DFT results

With HSE06 hybrid DFT, we obtain for a (010) thin film of HfCo6Zn5 (film thickness ~12 Å, {110}-oriented with respect to the parent cubic axes, Li in place of the outermost Zn) (remark: doubtful) an electron work function of 3.01 eV.
With r²SCAN+D4, we obtain for Ag2In (010) [Pnma, orthorhombic] (8.4 Å thick film) an electron work function of 4.21 eV.
With HSE06 hybrid DFT, we obtain for Ba8ZnGa2 (110) [C2/m, monoclinic] (5.5 Å thick film) an electron work function of 2.22 eV.
With HISS, we obtain for a (001) film of Ni3P (about 10 Å thick, with Pt for the outermost Ni) an electron work function of 4.65 eV.
Calculations on a (100) thin film of LaPdGe2Si (around 11 Å in thickness, indices relative to the ordered structure's axes) with HSE06 hybrid DFT yield an electron work function of 3.95 eV.
Calculations on YNi4Ga2Al (10-10) [R-3m, rhombohedral] (4.6 Å thick film) with HSE06 hybrid DFT yield an electron work function of 4.03 eV.
Calculations on a free-standing 2D crystal of NbSn2S6 [P-31m, trigonal] (2-layer stack) with DFT-LDA (remark: doubtful: the cells may differ in a second way, such as a distortion that only some of them made, so their differences needn't come from the stated change) yield an electron work function of 6.19 eV.
With HISS, we obtain for Mg3RhAg2 (10-10) [P-3m1, trigonal] (11.8 Å thick film) an electron work function of 3.68 eV.
Calculations on a (10-11) thin film of Ti3In2 (film thickness ~8 Å, {411}-oriented with respect to the parent cubic axes, Tl in place of the outermost In) with DFT-LDA yield an electron work function of 4.39 eV.
Calculations on Nb2CuSi2 (100) [Immm, orthorhombic] (7.3 Å thick film) with DFT (PBEsol) yield an electron work function of 4.33 eV.
With DFT (PBEsol), we obtain for a (11-20) thin film of Mn3N (about 8 Å thick, with nickel in place of the outermost manganese) (remark: doubtful) an electron work function of 4.91 eV.
With r2SCAN meta-GGA, we obtain for Y4PdNi (001) [C2/c, monoclinic] (5.1 Å thick film) an electron work function of 2.88 eV.
Calculations on AgInSn3 (001) [C2/m, monoclinic] (11.6 Å thick film) with r2SCAN meta-GGA yield an electron work function of 4.10 eV.
Calculations on YAu4Zn3 (10-10) [R-3m, rhombohedral] (6.4 Å thick film) with r2SCAN meta-GGA yield an electron work function of 4.18 eV.
With HSE06 hybrid DFT, we obtain for the (100) surface of Ti2CuH2 [I4/mmm] (6.2 Å film) an electron work function of 3.97 eV.
With r²SCAN+SOC, we obtain for the (110) surface plane of MoP (molybdenum monophosphide) [I41md, tetragonal] (4.5 Å thick film) an electron work function of 4.94 eV.
With HISS, we obtain for ZrTaSi (100) [P4/nmm, tetragonal] (5.7 Å thick film) an electron work function of 4.08 eV.
With HISS, we obtain for Ru3CuAl8 (010) [Immm, orthorhombic] (8.3 Å thick film) (remark: doubtful) an electron work function of 3.11 eV.
With DFT (PBEsol), we obtain for CoGaGe (100) [P4/nmm, tetragonal] (3.9 Å thick film) an electron work function of 4.69 eV.
With HSE12, we obtain for the (10-10) surface of Mg6Pt2Ag [P-3m1] (11.9 Å film) an electron work function of 3.73 eV.
Calculations on TiTa5W6 (001) [Immm, orthorhombic] (20.3 Å thick film) with TM yield an electron work function of 4.92 eV.
With TASK, we obtain for TaFe2Pt (100) [I-4m2, tetragonal] (5.6 Å thick film) an electron work function of 4.17 eV.
Calculations on NbCoGe (001) [Pnma, orthorhombic] (10.6 Å thick film) with HSE06 hybrid DFT yield an electron work function of 3.91 eV.
Calculations on a sheet of Nb2WMo2S10 [Cm] (2 layers) with HSEsol yield an electron work function of 6.21 eV.